Simulation summary

HoLi2IO6 (R-3) | r2SCAN | mh* (ab plane): 6.1 m₀ | hole effective mass along the c axis: 3.4 m₀
Re2CoRa4O12 (R-3m) | r2SCAN+U | mh* (ab plane): 2.2 m₀
PdAsO4 (C2/c) | r2SCAN | hole mass along an axis tilted 6° from [10−1]: 2.1 m₀ | hole mass along an axis tilted 7° from [101]: 7.3 m₀ | b-axis hole mass mh,b: 10 m₀
PdMnCuO4 (Imma) | r2SCAN+U | hole effective mass along the c axis: 2.3 m₀ | hole effective mass along [100]: 3.5 m₀ | b-axis hole mass mh,b: 3.6 m₀